Calculated properties

crystal	case	theory	remark	result
gas-phase reaction YCl2(SH) → YCl2 + SH	-	PBE0-D3(BJ)	-	R(Y-S_LG) in the reactant, LG = leaving group 2.533 Å; Σ(Wiberg-Mayer bond orders) to the leaving ligand 1.02; relaxed bond force constant k_relaxed for the bond that dissociates 161 N/m; QTAIM charge of the leaving ligand in the reactant -0.66 e; vertical bond dissociation energy, electronic energy only 393 kJ/mol
amorphous In-Ga oxide (In:Ga = 1:1)	O atom (bonded to 2 In and 1 Ga; 3.68 Å from the defect) at an O vacancy holding two H (charge +2; as one H on metal and a hydroxyl; the missing O was bonded to 1 In and 2 Ga; nearest metals In at 2.0 Å, Ga at 2.2 Å, Ga at 2.2 Å, Ga at 3.2 Å and In at 3.3 Å)	LAK on r²SCAN geometries	such values missed their lab check; a learned potential made the glass; the structure isn't a minimum in HSE06	¹⁷O C_Q 4.44 MHz